iodine adatom on chlorine-precovered ruthenium (0001) (7.9 × 10¹⁴ Cl atoms/cm²), 1.02 nm² cell
functional: RPBE//rev-vdW-DF2
remark: the same calculation in rev-vdW-DF2 missed its lab check on clean surfaces
binding energy to the surface (negative if bound): -1.02 eV
change in adsorbate binding energy from the clean surface (positive = weakened, negative = strengthened): 1.96 eV